Simulation summary

Within rMS-RPBEl, ThLi2Rb2O4 (C2/m) (+2.25% biaxial strain in the (010) plane) (remark: doubtful: the cell isn't fully relaxed) is found to have a volume of 18 Å³ per atom. Within r2SCAN+SOC, InB3As2Sb2 (P-4m2) (on the lattice of InB3P2Sb2) is found to have a density of states within about 0.2 eV of the Fermi level of 0.022 states/eV per atom. Na3SeO4H (P-43m) was studied in LDA, where its static dielectric constant equals 7. Within HSE06+BSE, Li2InGaO4 (I-4) is found to have a refractive index at 589 nm with excitons of 1.980. Within HSE06, AlLa7 (Fm-3m) (on the lattice of La7In) is found to have a theoretical band gap of 0.0 eV. Within r²SCAN, Mg3Ca (P63/mmc) is found to have a density of states within about 0.2 eV of the Fermi level of 0.495 states/eV per atom. La2TeS (R-3m) was studied in GGA-PBEsol, where its elastic constant C13 equals 58.38 GPa, its elastic constant C33 equals 104.7 GPa, its elastic constant C44 equals 59.00 GPa, its Drude plasma energy (mean over directions) equals 2.372 eV, its Drude plasma energy (in the basal plane) equals 2.762 eV and its resistivity times mean free path, ρλ (mean over directions) equals 39.72 10⁻¹⁶ Ω m². Sc2CuAgS4 (I-42m) was studied in r2SCAN+D3(BJ), where its volume equals 22 Å³ per atom. Within LDA, CaBa5Si2O2 (Imm2) is found to have a theoretical band gap of 0.0 eV. CdPb3Te4 (Pmmm) (-1% biaxial strain in the (001) plane) was studied in HISS+SOC, where its energy relative to the unstrained cell equals 1.815 meV/atom and its mean in-plane stress, positive in tension equals -0.910 GPa. Within GGA-PBEsol, InSc2YN (P4/mmm) is found to have a bulk modulus of 106 GPa. Within GGA-PBEsol, VGeS4 (I41md) (remark: doubtful: the cell and its end members may not have kept one structure) is found to have an energy of mixing from VS2 and GeS2 in the P42/mnm structure of -8.098 meV/atom.